La3AlPo6 (Cmc21, orthorhombic), temperature: 900, carriers: holes, doping: 19
functional: r2SCAN
second-best-axis μp at 900 K computed with AMSET: 5 cm²/(V s)
fraction of hole scattering due to polar phonons in the pure crystal at 900 K: 95 %
hole POP scattering rate at 900 K (undoped crystal): 254.5 per ps
hole drift mobility μ computed using AMSET at a carrier density of 10¹⁹ cm⁻³ and 900 K: 6 cm²/(V s)
σ (p = 10¹⁹ cm⁻³, 900 K, AMSET): 10 S/cm
maximum p-type power factor along the best axis at 900 K from AMSET: 7.3 μW/(cm K²)